Co2TaSi2 (I4/mmm), -2.4% biaxial strain in the (100) plane | DFT (r2SCAN) | length of lattice vector c 9.433 Å | crystal density 9.729 g/cm3 | ⟨dNN⟩ 2.286 Å | distance from tantalum to the closest atom in its first coordination shell 2.773 Å | maximum distance from Ta to its first-shell neighbors 3.014 Å | strain perpendicular to the (100) plane 2.088 %
CuRhMg5 (P4/mmm) | hybrid DFT (HSE06) | V/N 19.2 Å³/atom
Cd6S5Te (R3), P = 1.5 GPa | optB86b-vdW | calculated Eg^dir 0.875 eV
BiSbTe3, two-dimensional (2D) nanosheet | DFT (PBEsol) | reciprocal of the direction-averaged inverse hole effective mass 0.469 m_e
AuPd2V (R-3m) | DFT (LDA) | electronic density of states near the Fermi level (within about 0.2 eV) 0.919 states/eV per atom | mean carrier speed at the Fermi energy 4.015 10⁵ m/s
Al5Sb3As2 (C2) | DFT (PBEsol) | static dielectric constant κ 12.9
SnHfO4 (Cmmm) | PET-OMat-S (machine-learned potential) | V/N 12.7 Å³/atom
AgPd2Eu2 (C2/c) | DFT (r2SCAN) | lowest optical-branch frequency at the BZ center (negative for an imaginary mode) 57.39 cm⁻¹
Ti4PAsSb2 (P2/m) | PET-OMAD-S (machine-learned potential) (remark: without LO-TO splitting) | highest Γ-point phonon frequency 415 cm⁻¹
Zn2K2STeSe (Cm) | DFT (PBEsol) | E_form -0.85 eV atom⁻¹
Cu7Au3 (C2/m), +1.2% [100] uniaxial strain | DFT (PBEsol) | electronic density of states near the Fermi level (within about 0.2 eV) 0.287 states/eV per atom | E_strain 0.807 meV per atom | stress along the uniaxial loading direction (positive for tension) 1.503 GPa
C8H6S2 (P21/c), +1.5% [001] uniaxial strain | PBEsol+D3(BJ) | calculated energy band gap 2.61 eV
Cu5NiPt4 (P4/mmm), (001) plane strained biaxially by +1% | DFT (r2SCAN) | E_strain 1.026 meV per atom | direction-averaged in-plane stress σip (positive for tension) 1.277 GPa
MnFe2PtPd2 (P4mm) | PBEsol+DMFT | calculated energy band gap 0.00 eV
Pd6AuCu (P4/mmm), +2.4% uniaxial strain along [001] | DFT (LDA) | electronic density of states near the Fermi level (within about 0.2 eV) 1.070 states/eV per atom
AlYLaMg (P4/nmm) | hybrid DFT (HSE06) | electronic density of states near the Fermi level (within about 0.4 eV) 0.586 states/eV per atom
Nb6GeSb (Pm-3) | DFT (r2SCAN) | cell length a 5.218 Å | crystal density 8.786 g/cm3 | ⟨dNN⟩ 2.657 Å
AgCo7 (Fmm2) | EAM (force field) | lowest optical-branch frequency at the BZ center (negative for an imaginary mode) 99.47 cm⁻¹
LiAs3O8 (C2/m) | DFT (r2SCAN) (remark: doubtful) | reciprocal of the direction-averaged inverse hole effective mass 2.416 m_e
BaAu4Sb2 (R-3m), on the lattice of SrAu4Sb2 | hybrid DFT (HSE06) | calculated energy band gap 0.00 eV
NiLaO6Br (P312), parallel spins | DFT (PBEsol) | calculated energy band gap 0.00 eV
La4O3 (I4/mmm), (001) plane strained biaxially by +1% | HSEsol | electronic density of states near the Fermi level (within about 0.2 eV) 0.514 states/eV per atom
Au2Ta (Immm) | optB88-vdW | E_form -0.09 eV atom⁻¹
BaCaMn4Bi4 (Pm) | DFT (r2SCAN) (remark: not the ground state) | electronic density of states near the Fermi level (within about 0.2 eV) 0.354 states/eV per atom | spin polarisation near the Fermi level 39.90 % | largest on-site spin moment 4.379 μB